Computed values

In-Zn-O in the amorphous phase (In:Zn at. ratio 2:1), O atom (bonded to 3 In and 1 Zn; 2.67 Å from the defect) at interstitial H (charge -1; as H on metal; nearest metals In at 1.8 Å, Zn at 2.2 Å, Zn at 2.5 Å, In at 2.7 Å and In at 3.0 Å)
functional: LAK on r2SCAN geometries
remark: such values missed their lab check; a learned potential made the glass; usually not the lowest form at this charge; includes a lasting rearrangement of the glass
¹⁷O QCC (C_Q): 2.50 MHz

Si(100)-(2×1), with one F on each dimer atom, etch step (*Si)SnF3 → *SiF + SnF2(g) (SnF2 leaving; once the site has reacted with 2 F2; Sn in place of the reacting Si atom), 1.18 nm² cell
functional: r2SCAN+rVV10
remark: may include the relief of strain in an etched pit
r(Si–F) (newly formed bond, product): 1.61 Å